DFT results

GGA-PBEsol run on cinnabar HgTe (P3121) finished: constant-volume pressure rise per kelvin at 300 K from DFT-PBEsol = 2.14 MPa/K